First-principles data

Nb(110) with 0.8 F/nm² on the terrace, etch step *NbF3 + *F → NbF4(g) (the Nb is an adatom, and takes F from the terrace), simulation cell with a 1.23 nm² cross-section parallel to the surface; transition-state theory on r2SCAN+rVV10 (remark: not checked against measurements; a higher saddle may lie on the way; the products lie above the transition state); log10 of the rate constant for crossing the barrier (in s⁻¹) at 25 °C 3.1; log10 of the rate constant for crossing the barrier (in s⁻¹) at 250 °C 7.7; log10 of the rate constant for crossing the barrier (in s⁻¹) at 600 °C 10.1
Si(100) 2×1 with both atoms of every dimer bearing one H, etch step (*Si)2Si(OH)2 + H2O(g) + H2O(g) → (*Si)Si(OH)3 + *SiH + H2O(g) (H2O breaking the Si-Si back bond, with a second H2O as the proton's relay; once the site has reacted with 1 H2O), simulation cell with a 1.18 nm² cross-section parallel to the surface; transition-state theory on HSE06-D3(BJ)//r2SCAN+rVV10 with a CCSD(T) cluster correction (remark: r2SCAN+rVV10 missed its lab check on barriers); log10 of the rate coefficient in s⁻¹ for crossing the activation barrier from the adsorbed state, 25 °C -14.6; log10 of the rate coefficient in s⁻¹ for crossing the activation barrier from the adsorbed state, 250 °C -3.6; log10 of the rate coefficient in s⁻¹ for crossing the activation barrier from the adsorbed state, 600 °C 2.2
clean Si(001)-(2×1) surface with As as the topmost atomic layer, reaction P (adatom) + As (top layer) → P (top layer) + As (adatom) (an adatom's exchange into the top layer), cell cross-section 2.36 nm² parallel to the surface; transition-state theory on RPBE//r2SCAN+rVV10 (remark: not checked against measurements); log10 of the rate constant in s⁻¹ at 400 °C 7.1; log10 of the rate constant in s⁻¹ at 600 °C 8.4; log10 of the rate constant in s⁻¹ at 800 °C 9.2; log10 of the rate constant in s⁻¹ at 1000 °C 9.7
α-cristobalite SiO2(101) with 4.9 single Si-OH groups per nm², etch step (*O)3Si(OH) + HF(g) + H2O(g) → (*O)2SiF(OH) + *OH + H2O(g) (HF breaking the Si-O back bond, with H2O as the proton's relay), simulation cell with a 1.63 nm² cross-section parallel to the surface; transition-state theory on ωB97M-V//r2SCAN+rVV10 with a CCSD(T) cluster correction (remark: r2SCAN+rVV10 missed its lab check on barriers; the products lie above the transition state); log10 of the rate coefficient in s⁻¹ for crossing the activation barrier from the adsorbed state, 25 °C -9.1; log10 of the rate coefficient in s⁻¹ for crossing the activation barrier from the adsorbed state, 250 °C -0.3; log10 of the rate coefficient in s⁻¹ for crossing the activation barrier from the adsorbed state, 600 °C 4.3
otherwise H-covered Si(110), reaction Si2H5* + H* → SiH2* + SiH4(g) (elimination from an adsorbed fragment; the group's SiH3 leaves with the other site's H, and its Si atom bonds to that site) at two bonded surface atoms (Ge-Si2H5 and Ge-H), 1.25 nm² cell; transition-state theory on RPBE//r2SCAN+rVV10 (remark: not checked against measurements; a lower path may exist); log₁₀(k/s⁻¹) for barrier crossing at 400 °C -4.7; log₁₀(k/s⁻¹) for barrier crossing at 600 °C -0.4; log₁₀(k/s⁻¹) for barrier crossing at 800 °C 2.3; log₁₀(k/s⁻¹) for barrier crossing at 1000 °C 4.2
clean GaSb(110), reaction Sn (adatom) + Ga (top layer) → Sn (top layer) + Ga (adatom) (an adatom's exchange into the top layer), 1.58 nm² cell; transition-state theory on HSE06-D3(BJ)//r2SCAN+rVV10 (remark: not checked against measurements); log10 of the rate constant in s⁻¹ at 400 °C 5.4; log10 of the rate constant in s⁻¹ at 550 °C 6.7; log10 of the rate constant in s⁻¹ at 700 °C 7.7
otherwise hydrogen-covered AlN(0001) surface, reaction NH2* + H* → NH* + H2(g) (elimination from an adsorbed fragment; the group's H leaves with the other site's H) at two neighbouring top atoms (Al-NH2 and Al-H), H-covered to 0.75 monolayer, 1.00 nm² periodic surface cell; transition-state theory on rev-vdW-DF2//r2SCAN+rVV10 (remark: not checked against measurements; the surface rearranged as it relaxed); log10 of the rate constant in s⁻¹ at 1100 °C 8.5; log10 of the rate constant in s⁻¹ at 1350 °C 9.2; log10 of the rate constant in s⁻¹ at 1600 °C 9.7
otherwise Cl-terminated Ge(001)-(2×1), reaction PH3(g) → PH2* + H* (dissociative adsorption) at the two atoms of one dimer (bare Ge and bare Ge), cell cross-section 2.56 nm² parallel to the surface; transition-state theory on HSE06-D3(BJ)//r2SCAN+rVV10 (remark: r2SCAN+rVV10 missed its lab check on barriers); lg(k/s⁻¹), adsorbed state → TS, at 300 °C 3.1; lg(k/s⁻¹), adsorbed state → TS, at 400 °C 4.5; lg(k/s⁻¹), adsorbed state → TS, at 500 °C 5.5
hydroxylated m-HfO2(-111) with 2.3 terminal and 2.3 bridging OH/nm², etch step *Hf + *OH + HCl(g) → *Hf-Cl + H2O(g) (HCl turning OH into H2O), simulation cell with a 1.31 nm² cross-section parallel to the surface; transition-state theory on ωB97M-V//r2SCAN+rVV10 (remark: not checked against measurements; a barrierless path may exist; a lower path may exist; the products lie above the transition state); log10 of the rate coefficient in s⁻¹ for crossing the activation barrier from the adsorbed state, 25 °C 10.5; log10 of the rate coefficient in s⁻¹ for crossing the activation barrier from the adsorbed state, 250 °C 11.2; log10 of the rate coefficient in s⁻¹ for crossing the activation barrier from the adsorbed state, 600 °C 11.6
Ge(001)-2×1:H with one As substituent at the partner site of the first atom's dimer, reaction H* + H* → H2(g) (recombinative desorption) at neighbouring atoms of two dimers in one row (Ge-H and Ge-H), no H bonded to As, surface unit cell of 2.56 nm²; transition-state theory on HSE06-D3(BJ)//r2SCAN+rVV10 (remark: r2SCAN+rVV10 missed its lab check on barriers); log10 of the rate constant in s⁻¹ at 300 °C -1.4; log10 of the rate constant in s⁻¹ at 400 °C 0.8; log10 of the rate constant in s⁻¹ at 500 °C 2.4
Mo(110) with 5.4 Cl/nm² on the terrace, etch step *MoOCl2 + *Cl → MoOCl3(g) (the Mo is an adatom, and takes Cl from the terrace), simulation cell with a 1.12 nm² cross-section parallel to the surface; transition-state theory on RPBE//r2SCAN+rVV10 (remark: not checked against measurements; a structure isn't fully relaxed; the products lie above the transition state; the saddle may be that of another motion); log10 of the unimolecular rate constant in s⁻¹ at 25 °C, intermediate to transition state 2.7; log10 of the unimolecular rate constant in s⁻¹ at 250 °C, intermediate to transition state 7.0; log10 of the unimolecular rate constant in s⁻¹ at 600 °C, intermediate to transition state 9.3
amorphous Al2O3 with an OH coverage of 7.2 nm⁻², etch step *Al + *OH + HF(g) + H2O(g) → *Al-F + H2O(g) + H2O(g) (HF turning OH into H2O, with H2O as the proton's relay), simulation cell with a 1.11 nm² cross-section parallel to the surface; transition-state theory on rev-vdW-DF2//r2SCAN+rVV10 (remark: not checked against measurements; a lower path may exist; one patch of a glass that a learned potential made; the products lie above the transition state; the surface is metastable, as it has a lower form); log10 of the rate coefficient in s⁻¹ for crossing the activation barrier from the adsorbed state, 25 °C 3.3; log10 of the rate coefficient in s⁻¹ for crossing the activation barrier from the adsorbed state, 250 °C 7.2; log10 of the rate coefficient in s⁻¹ for crossing the activation barrier from the adsorbed state, 600 °C 9.3
W(110) with 0.9 F/nm² on the terrace, etch step *WO2 + *F → WO2F(g) (the W is an adatom, and takes F from the terrace), simulation cell with a 1.13 nm² cross-section parallel to the surface; transition-state theory on RPBE//r2SCAN+rVV10 (remark: not checked against measurements; a higher saddle may lie on the way; the products lie above the transition state); log10 of the rate constant for crossing the barrier (in s⁻¹) at 25 °C -3.5; log10 of the rate constant for crossing the barrier (in s⁻¹) at 250 °C 3.4; log10 of the rate constant for crossing the barrier (in s⁻¹) at 600 °C 7.1
Re(0001) with 1.0 F/nm² on the terrace, etch step *Re + *F → ReF(g) (the Re is an adatom, and takes F from the terrace), simulation cell with a 1.05 nm² cross-section parallel to the surface; transition-state theory on RPBE//r2SCAN+rVV10 (remark: not checked against measurements; a higher saddle may lie on the way; the products lie above the transition state); log10 of the rate constant for crossing the barrier (in s⁻¹) at 25 °C 9.3; log10 of the rate constant for crossing the barrier (in s⁻¹) at 250 °C 10.8; log10 of the rate constant for crossing the barrier (in s⁻¹) at 600 °C 11.5
(100) ScF3 at the fivefold site, ligand transfer F* + AlCl(CH3)2 → CH3* + AlFCl(CH3), which hands CH3 to a top Sc atom (originally bonded to 5 F), simulation cell with a 1.62 nm² cross-section parallel to the surface; transition-state theory on RPBE//r2SCAN+rVV10 (remark: r2SCAN+rVV10 missed its lab check on barriers; a higher saddle may lie on the way; a lower path may exist; the barrier may be largely the molecule's release from another site; the products lie above the transition state); log10 of the rate coefficient in s⁻¹ for crossing the activation barrier from the adsorbed state, 150 °C -0.2; log10 of the rate coefficient in s⁻¹ for crossing the activation barrier from the adsorbed state, 250 °C 2.0; log10 of the rate coefficient in s⁻¹ for crossing the activation barrier from the adsorbed state, 350 °C 3.5
hydroxylated anatase TiO2(001), with 4.7 terminal OH per nm², reaction O-H* + MoO2Cl2 → O-MoO2Cl* + HCl (first ligand exchange), 1.28 nm² cell; transition-state theory on HSE06-D3(BJ)//r2SCAN+rVV10 (remark: r2SCAN+rVV10 missed its lab check on barriers; a more strongly bound state lies off this path; the products lie above the transition state); lg(k/s⁻¹), adsorbed state → TS, at 100 °C 5.2; lg(k/s⁻¹), adsorbed state → TS, at 200 °C 6.7; lg(k/s⁻¹), adsorbed state → TS, at 300 °C 7.7; lg(k/s⁻¹), adsorbed state → TS, at 400 °C 8.3
otherwise hydrogen-covered GaN(0001) surface, reaction Mg(C5H5)2(g) + NH2* → NH(MgC5H5)* + C5H6(g) (exchange with a surface group; the two bonds swap partners) at a surface Ga atom, θ(H) = 3/4, H adsorbed on a neighbouring Ga atom, in-plane cell area 1.05 nm²; transition-state theory on r2SCAN+rVV10 (remark: not checked against measurements; the surface rearranged as it relaxed); log10 of the rate coefficient in s⁻¹ for the barrier crossing out of an intermediate at 700 °C 4.1; log10 of the rate coefficient in s⁻¹ for the barrier crossing out of an intermediate at 900 °C 5.8; log10 of the rate coefficient in s⁻¹ for the barrier crossing out of an intermediate at 1100 °C 7.0
otherwise clean Ge0.875Sn0.125(001)-(2×1) coherently strained to Ge (−1.9% strain), reaction Cl* + H* → HCl(g) (recombinative desorption) at the two atoms of one dimer (Ge-Cl and Ge-H), cell cross-section 2.56 nm² parallel to the surface; transition-state theory on rev-vdW-DF2//r2SCAN+rVV10 (remark: r2SCAN+rVV10 missed its lab check on barriers; one random arrangement of the alloy; the products lie above the transition state); log10 of the rate constant in s⁻¹ at 300 °C 1.6; log10 of the rate constant in s⁻¹ at 400 °C 3.3; log10 of the rate constant in s⁻¹ at 500 °C 4.6
β-Si3N4(0001) with a mixed termination of 6.0 OH nm⁻² and 6.0 NH nm⁻², etch step (*N)2(*NH)Si(OH) + HF(g) + HF(g) → (*N)2SiF(OH)···*NH2 + HF(g) (HF adding across the Si-N back bond (to *NH), with a second HF as the proton's relay), computational cell spanning 1.50 nm² in the surface plane; transition-state theory on r2SCAN+rVV10 (remark: this method missed its lab check on barriers; a higher saddle may lie on the way; the products lie above the transition state; the surface is metastable, as it has a lower form); log₁₀[k(25 °C)/s⁻¹] for reaction from the adsorbed complex -4.3; log₁₀[k(250 °C)/s⁻¹] for reaction from the adsorbed complex 2.7; log₁₀[k(600 °C)/s⁻¹] for reaction from the adsorbed complex 6.3
pristine amorphous InGaZnO4, reaction NH3 → NH2* + H* (dissociative adsorption), calculated in a cell of 1.16 square nanometers; transition-state theory on RPBE//r2SCAN+rVV10 (remark: r2SCAN+rVV10 missed its lab check on barriers; one patch of a glass that a learned potential made); log10(kf/s⁻¹) at 100 °C starting from the adsorbed pre-reaction complex 1.1; log10(kf/s⁻¹) at 200 °C starting from the adsorbed pre-reaction complex 3.5; log10(kf/s⁻¹) at 300 °C starting from the adsorbed pre-reaction complex 5.1; log10(kf/s⁻¹) at 400 °C starting from the adsorbed pre-reaction complex 6.2
otherwise H-covered Si(001)-2×1, with one P atom just under the site, reaction Ge2H6(g) → GeH3* + GeH3* (dissociative adsorption) at the two atoms of one dimer (bare Si and bare Si), 2.36 nm² cell; transition-state theory on rev-vdW-DF2//r2SCAN+rVV10 (remark: r2SCAN+rVV10 missed its lab check on barriers; a lower path may exist); lg(k/s⁻¹), adsorbed state → TS, at 800 °C 10.3; lg(k/s⁻¹), adsorbed state → TS, at 1000 °C 10.7
clean Si(001)-2×1, strained by +3.0% in its plane, reaction Te (adatom) + Si (top layer) → Te (top layer) + Si (adatom) (an adatom's exchange into the top layer), 2.51 nm² cell; transition-state theory on rev-vdW-DF2//r2SCAN+rVV10 (remark: not checked against measurements; a bare dimer is flat rather than buckled in some state; its electronic state is in doubt; on this stretched face a flat dimer may be lower); base-10 logarithm of the rate constant (s⁻¹) at 400 °C, with the start of the path as the reference state 4.2; base-10 logarithm of the rate constant (s⁻¹) at 600 °C, with the start of the path as the reference state 6.2; base-10 logarithm of the rate constant (s⁻¹) at 800 °C, with the start of the path as the reference state 7.5; base-10 logarithm of the rate constant (s⁻¹) at 1000 °C, with the start of the path as the reference state 8.4
hydroxylated MgO(111), with 13.1 bridging OH per nm², reaction O-H* + InMe3 → O-InMe2* + CH4 (first ligand exchange), 0.91 nm² cell; transition-state theory on rev-vdW-DF2//r2SCAN+rVV10 (remark: r2SCAN+rVV10 missed its lab check on barriers); log10(kf/s⁻¹) at 100 °C starting from the adsorbed pre-reaction complex 3.5; log10(kf/s⁻¹) at 200 °C starting from the adsorbed pre-reaction complex 5.5; log10(kf/s⁻¹) at 300 °C starting from the adsorbed pre-reaction complex 6.7; log10(kf/s⁻¹) at 400 °C starting from the adsorbed pre-reaction complex 7.7
hydroxylated monoclinic-phase ZrO2 (-111), bridging OH site density 4.5 per nm², reaction O-H* + SiH2(NEt2)2 → O-SiH2(NEt2)* + HNEt2 (first ligand exchange), cell cross-section 1.33 nm² parallel to the surface; transition-state theory on r2SCAN+rVV10 (remark: this method missed its lab check on barriers; a higher saddle may lie on the way; the products lie above the transition state); lg(k/s⁻¹), adsorbed state → TS, at 100 °C 8.8; lg(k/s⁻¹), adsorbed state → TS, at 200 °C 9.7; lg(k/s⁻¹), adsorbed state → TS, at 300 °C 10.2; lg(k/s⁻¹), adsorbed state → TS, at 400 °C 10.6
GaAs(110), with one OH on each top Ga and one H on each top As, etch step *Ga + *AsH + HF(g) + HF(g) → *Ga-F + *AsH-H + HF(g) (HF splitting its H-F bond over Ga and AsH, with a second HF as the proton's relay), 1.35 nm² cell; transition-state theory on HSE06-D3(BJ)//r2SCAN+rVV10 (remark: not checked against measurements; the products lie above the transition state; the surface is metastable, as it has a lower form); log10 of the rate coefficient in s⁻¹ for crossing the activation barrier from the adsorbed state, 25 °C -31.1; log10 of the rate coefficient in s⁻¹ for crossing the activation barrier from the adsorbed state, 250 °C -12.0; log10 of the rate coefficient in s⁻¹ for crossing the activation barrier from the adsorbed state, 600 °C -1.9
α-AlF3 (01-12) surface with one additional AlF3 unit on it, ligand transfer F* + GaCl3 → Cl* + GaFCl2, which hands Cl to the added Al atom (originally bonded to 5 F), simulation cell with a 1.92 nm² cross-section parallel to the surface; transition-state theory on HSE06-D3(BJ)//r2SCAN+rVV10 (remark: r2SCAN+rVV10 missed its lab check on barriers; a higher saddle may lie on the way; a lower path may exist; the barrier may be largely the molecule's release from another site; the products lie above the transition state); log10 of the rate coefficient in s⁻¹ for crossing the activation barrier from the adsorbed state, 150 °C -10.0; log10 of the rate coefficient in s⁻¹ for crossing the activation barrier from the adsorbed state, 250 °C -5.5; log10 of the rate coefficient in s⁻¹ for crossing the activation barrier from the adsorbed state, 350 °C -2.4